DFT results

Within DFT (PBE), MgZnW2O8 (P2) (+1% biaxial strain in the (001) plane) is found to have a lattice parameter a of 4.785 Å, a b-axis lattice constant of 5.838 Å, a c lattice constant of 4.947 Å, a ρ_calc of 7.034 g/cm3, a ⟨dNN⟩ of 1.893 Å and a shortest W–neighbor distance in the first coordination shell of 1.809 Å. MgAg (Pm-3m) was studied in DFT-LDA, where its enthalpy of formation equals -0.27 eV per atom. As measured, MgAg (Pm-3m) has a formation enthalpy of -9.2 kcal/mol, or -0.199 eV/atom (298 K).